* PoSe3 (0 0 1) surface (space group Im-3m, cubic), 14.7 Å thin film: PBEsol E_vac − EF 4.85 eV
* SrMgGaGe2 (1 0 0) surface (space group I-4m2, tetragonal), 8.6 Å thin film: PBEsol E_vac − EF 3.54 eV
* Cr2GaC (11-20) surface (space group R-3m, rhombohedral), 5.7 Å thin film: r2SCAN (remark: doubtful) E_vac − EF 4.37 eV
* ScFeSi (1 0 0) surface (space group I4/mmm, tetragonal), 3.8 Å thin film: PBEsol E_vac − EF 3.60 eV
* La3NiSi3 (0 1 0) surface (space group Imm2, orthorhombic), 8.7 Å thin film: HSE06 E_vac − EF 3.19 eV
* Ba3Pt7Ga2 (1 0 0) surface (space group C2/m, monoclinic), 13.8 Å thin film: SOGGA E_vac − EF 3.36 eV
* Pt2NiAg (11-20) surface (space group R-3m, rhombohedral), 4.1 Å thin film: HISS (remark: doubtful: the run may have ended in a false, metastable or unconverged electronic or spin state) E_vac − EF 4.59 eV
* CuInGa3 (0 1 0) surface (space group P21/m, monoclinic), 5.8 Å thin film: LDA E_vac − EF 4.58 eV
* Sc6NiZn5 (space group Cmmm), (010) surface, 6.9 Å film: r2SCAN E_vac − EF 4.02 eV
* CaYPt2 (0 1 0) surface (space group Amm2, orthorhombic), 9.6 Å thin film: optB88-vdW E_vac − EF 3.01 eV
* CaLa2Ni2 (1 0 0) surface (space group Cmmm, orthorhombic), 6.2 Å thin film: r2SCAN+rVV10 E_vac − EF 2.86 eV
* Hf6In5Sb (0 1 0) surface (space group Cmmm, orthorhombic), 19.8 Å thin film: HSE06 E_vac − EF 3.84 eV